Computed values

Crystal  Space group  Functional  Result  experiment
Gd2W2O9  No. 60  r²SCAN  formation enthalpy -2.91 eV/atom  Gd2W2O9 (P21/c): formation enthalpy -3795 kJ/mol, or -3.026 eV/atom (298 K)
HgInUCl6  No. 163  r2SCAN+rVV10  U 5f orbital occupancy per atom 2.7; VBM-referenced center of mass of the occupied U 5f partial DOS -1.95 eV; Cl 3p orbital occupancy per atom 5.2; VBM-referenced center of mass of the occupied Cl 3p partial DOS -3.31 eV  -